First-principles data

| Formula | Space group | System | Method | Remark | Result |
|---|---|---|---|---|---|
| BaRuAs | P4/nmm | -1% biaxial strain in the (001) plane | HSE06 | - | near-Fermi-level density of states (DOS, window half-width ≈ 0.2 eV) 0.478 states/eV per atom; ΔE vs. the undeformed cell 2.414 meV/atom; ⟨σ∥⟩ (tension positive) -1.396 GPa |
| RuAl₄ | P6̄m2 | - | PBEsol+DMFT | - | largest lasting magnetic moment of any d shell in the paramagnetic regime 0.064 Bohr magnetons; maximum instantaneous local moment of a d shell 1.431 Bohr magnetons; quasiparticle mass renormalization 1.065 |
| YSc₅Al₄ | P4/mmm | - | PET-OMat-S (machine-learned potential) | - | V/N 21.2 A^3/atom |
| KVCl6 | R-3 | - | r2SCAN | - | computed electronic band gap 1.12 eV |
| NbPdGe | I4/mmm | - | r2SCAN | - | calculated density 9.403 g cm⁻³; average nearest-neighbor distance 2.598 Å; lattice parameter a 3.772 Å; unit cell dimension c 13.50 Å; mean bond length between the Pd site and its 12 nearest neighbours 2.762 Å |
| Ru₃CuAl₂ | P4/mmm | - | vdW-DF3-opt1 | - | near-Fermi-level density of states (DOS, window half-width ≈ 0.2 eV) 1.124 states/eV per atom |
| lithium hexahydridoplatinate(IV) | Fm3̄m | - | PBEsol | without LO-TO splitting | highest phonon wavenumber at q = 0 (without LO–TO splitting) 2138 cm^-1 |
| YLu3B4 | Cm | - | r2SCAN | - | V/N 17.0 A^3/atom |